Computed values

| Crystal | Case | Method | Remark | Initial-state Zn 1s core-level binding energy shift relative to the Zn average in the defect-free film [eV] | Initial-state Zn 1s core-level shift (CLS) from the same atom's binding energy in the pristine structure [eV] |
|---|---|---|---|---|---|
| amorphous Ga-Zn-O with Ga:Zn = 1:5 | Zn atom (bonded to 3 O and 1 H; to 4 O without the defect; 1.68 Å from the defect) at an O vacancy holding one H (charge +1; as H on metal; the missing O was bonded to 1 Ga and 2 Zn; nearest metals Zn at 1.7 Å, Zn at 1.9 Å, Ga at 2.4 Å, Zn at 2.8 Å and Zn at 2.8 Å) | r2SCAN meta-GGA | not checked against measurements; a learned potential made the glass; without the cell's charged background, about 0.2 eV higher per unit of positive charge; with the core hole its sign may differ | 0.93 | 0.81 |